r2SCAN gives AgPt3O6 (Cmmm) a width of the hyperbolic range of photon energy of 0.34 eV, a chroma C* of 4, a lightness L* of 67, a redness a* of 0.00, a yellowness b* of 4 and a least plasma energy over polarisations of 1.72 eV.
r2SCAN predicts that YCoGa5 (P4/mmm) has a width of the hyperbolic range of photon energy of 0.00 eV, a chroma C* of 6, a lightness L* of 79, a redness a* of -1, a yellowness b* of -6 and a least plasma energy over polarisations of 3.64 eV.
r²SCAN+rVV10 predicts that Cs3Te2Cl2 (I4/mmm) has a width of the hyperbolic range of photon energy of 2.66 eV and a least plasma energy over polarisations of 0.01 eV.
r²SCAN+rVV10 predicts that alpha-pentatantalum trisilicide (I4/mcm) has a width of the hyperbolic range of photon energy of 0.00 eV, a chroma C* of 5, a lightness L* of 77, a redness a* of 0.00, a yellowness b* of 5 and a least plasma energy over polarisations of 3.97 eV.
r2SCAN predicts that Li2MgIn3 (Pmma) has a width of the hyperbolic range of photon energy of 0.00 eV, a chroma C* of 6, a lightness L* of 92, a redness a* of -1, a yellowness b* of 6 and a least plasma energy over polarisations of 6.16 eV.
r2SCAN predicts that rock salt ThGe has a width of the hyperbolic range of photon energy of 0.00 eV, a chroma C* of 4, a lightness L* of 70, a redness a* of 1, a yellowness b* of -3 and a least plasma energy over polarisations of 1.70 eV.
r2SCAN predicts that ordered Mg0.8Zn0.2PtGe (I-4m2) has a width of the hyperbolic range of photon energy of 0.00 eV, a chroma C* of 37, a lightness L* of 89, a redness a* of -6, a yellowness b* of 36 and a least plasma energy over polarisations of 5.78 eV.
r²SCAN+rVV10 predicts that Lu2RuCF2 (Immm) has a width of the hyperbolic range of photon energy of 1.26 eV, a chroma C* of 2, a lightness L* of 67, a redness a* of 0.00, a yellowness b* of 2 and a least plasma energy over polarisations of 0.39 eV.
r2SCAN predicts that Sr3Al4Ge4 (Immm) has a width of the hyperbolic range of photon energy of 0.00 eV, a chroma C* of 7, a lightness L* of 71, a redness a* of -2, a yellowness b* of -7 and a least plasma energy over polarisations of 2.73 eV.
r2SCAN gives W4CrSiB2 (I4/mcm) a width of the hyperbolic range of photon energy of 0.00 eV, a chroma C* of 9, a lightness L* of 78, a redness a* of 3, a yellowness b* of 8 and a least plasma energy over polarisations of 4.10 eV.
r2SCAN predicts that CaMg2Au (Pnma) has a width of the hyperbolic range of photon energy of 0.00 eV, a chroma C* of 1, a lightness L* of 89, a redness a* of 1, a yellowness b* of 0.00 and a least plasma energy over polarisations of 2.51 eV.
r2SCAN gives LuMgPd2 (P4/mmm) a width of the hyperbolic range of photon energy of 0.00 eV, a chroma C* of 13, a lightness L* of 80, a redness a* of 6, a yellowness b* of 11 and a least plasma energy over polarisations of 4.42 eV.
r2SCAN gives Pd3Po2 (R32) a width of the hyperbolic range of photon energy of 0.00 eV, a chroma C* of 12, a lightness L* of 81, a redness a* of -1, a yellowness b* of 12 and a least plasma energy over polarisations of 3.54 eV.
r²SCAN+rVV10 predicts that BaCu6P2 (P4/mmm) has a width of the hyperbolic range of photon energy of 0.00 eV, a chroma C* of 8, a lightness L* of 73, a redness a* of -1, a yellowness b* of 8 and a least plasma energy over polarisations of 3.90 eV.
r2SCAN gives CaPdZn (Pnma) a width of the hyperbolic range of photon energy of 0.00 eV, a chroma C* of 12, a lightness L* of 86, a redness a* of -6, a yellowness b* of 11 and a least plasma energy over polarisations of 4.47 eV.
r2SCAN gives LuCoGa5 (P4/mmm) a width of the hyperbolic range of photon energy of 0.00 eV, a chroma C* of 8, a lightness L* of 78, a redness a* of 1, a yellowness b* of -8 and a least plasma energy over polarisations of 3.76 eV.